DFT results

Formula; Case; Functional; Remark; Atomic s spin population ρ_s in the PAW sphere [electrons]; Spin-up minus spin-down p occupancy of the atom's PAW sphere [electrons]; Atomic d spin population ρ_d within the PAW radius [electrons]
amorphous InGaZnO4 of low density (4.75 g/cm³); "In atom (neighbours O at 2.04 and 2.05 Å; nearest metal Zn at 3.19 Å; 2.96 Å from the defect) with the most spin in its sphere at an O vacancy holding one H (charge 0; as H on metal; the missing O was bonded to 2 In and 1 Ga; nearest metals Ga at 1.8 Å, In at 2.0 Å, In at 3.0 Å, Zn at 3.1 Å and In at 3.8 Å)"; HSE06 on r²SCAN geometries; "a learned potential made the glass; this form is never the stable one in HSE06"; 0.237; 0.106; 0.005
amorphous oxide with a metal composition of In:Ga:Zn = 3:1:1; "In atom (neighbours O at 2.05, 2.11, 2.14, 2.15 and 2.38 Å; nearest metal In at 3.25 Å; 5.52 Å from the defect) at an O vacancy (charge +1; the missing O was bonded to 4 In; nearest metals In at 2.2 Å, In at 2.2 Å, In at 2.3 Å, In at 2.3 Å and Ga at 3.8 Å)"; r2SCAN meta-GGA; "a learned potential made the glass; it may ionize in a larger cell; this form is never the stable one in HSE06"; 0.003; 0.001; 0.000